Computed values

Pt-Pd compound PtPd8 (I4/mmm, tetragonal), (001) surface plane, 5.8 Å thin film; DFT-HSE06 (remark: doubtful: it includes the strain energy of another functional's geometry); surface energy per unit area: 1.55 J/m2
Na5Cl4Br (010) surface (C2/m, monoclinic), 6.0 Å thin film; DFT-r2SCAN; surface energy per unit area: 0.39 J/m2
Ag-Cu-Zn compound AgCu5Zn4 (P4/mmm, tetragonal), (101) surface plane, 5.7 Å thin film; DFT-r2SCAN; surface energy per unit area: 1.51 J/m2
Mo2Zn (P-3m1), (10-10) surface, 11.5 Å film; DFT (LDA) (remark: doubtful: it includes the strain energy of another functional's geometry); surface energy per unit area: 3.39 J/m2